Simulation summary

rMGGAC predicts that a neutral Te-on-Se antisite (site 4 of 4) in Pt3TeSSe4 in P3m1 (36-atom cell) has a density of states N(E) averaged over approximately E$_{F}$ ± 0.4 eV of 0.190 states/eV per atom.

HSE06 gives NiCu2Al in P4/mmm a C33 of 200.8 GPa, a C44 of 82.05 GPa and a ν$_{VRH}$ of 0.331.

PBEsol predicts that the Vac$_{\mathrm{Pt}}^{×}$ defect in rhombohedral Pd$_{4}$PtSe$_{8}$ in R$\bar{3}$m (simulation box of 52 atoms) (remark: doubtful) has a density of states N(E) averaged over approximately E$_{F}$ ± 0.4 eV of 0.412 states/eV per atom.

PBEsol predicts that orthorhombic AgS$_{4}$TiY in Imma has a reflectivity at 589 nm of 41.22 %, a refractive index at 589 nm of 2.728, an extinction coefficient k at 589 nm of 2.160, a refractive index at 193 nm of 2.006 and an extinction coefficient k at 193 nm of 1.480.